Simulation summary

Q: What does MS1 give for trigonal Ta2CO (No. 156)?
A: The density of states within about 0.2 eV of the Fermi level is 0.146 states/eV per atom.